compound, symmetry, case, functional, remark, result
bare Ru(0001), -, "reaction Ru(chd)(CO)3 → C9H7O3Ru* + H* (by C-H scission; Ru(chd)(CO)3 = tricarbonyl(1,3-cyclohexadiene)ruthenium) at a full inhibitor layer of 3-hexyne (bound by hexyne → C6H9* + ½ H2; 3.2 per nm²), 1.57 nm² cell, gas at 10 Pa", transition-state theory on optB88-vdW//r2SCAN+rVV10, "not checked against measurements; an unconfirmed saddle; the inhibitors move aside, over an unknown barrier; with estimated vibrations", log10 of the forward rate constant from the adsorbed state (s⁻¹) at 250 °C -8.8
LuNiGa4, Cmcm, "r2SCAN structure, axes a < c < b", HSE06 + Boltzmann transport with a constant mean free path, the same calculation in r2SCAN missed its lab check; so anisotropic that a polycrystal's value can lie far from the mean, single-band carrier concentration at 295 K from the absolute value of the mean RH 2.41 ×10²² cm⁻³; Hall mobility at 295 K divided by the mean free path in nm 1.61 cm² V⁻¹ s⁻¹
SiCl₃N(C(CH₃)(NCH(CH₃)₂))(CH(CH₃)₂)* decomposition to SiCl₃* and iPr-amd* on NiSi(111) with Ni/Si termination, -, "iPr-amd: N,N'-diisopropylacetamidinate", harmonic transition-state theory on rev-vdW-DF2, "this method missed its lab check on barriers; only an estimate, as no saddle converged", "lg(k_rev/s⁻¹) at 300 °C, site-normalised, unit coverages -11.8; log10 of the reactive uptake coefficient per gas-surface collision at T = 300 °C -7.7"
gas-phase reaction TiCp2(NH2)2 → TiCp2(NH2) + NH2, -, -, ωB97M-V//PBE0-D3(BJ), "not checked against measurements; unsure, as CCSD(T) disagrees", "bond dissociation enthalpy, ΔH_298 207.8 kJ/mol; Gibbs energy change on reaction at 298 K and 1 bar 160 kJ/mol; Gibbs energy change on reaction at 500 K and 1 bar 127 kJ/mol; Gibbs energy change on reaction at 700 K and 1 bar 96 kJ/mol"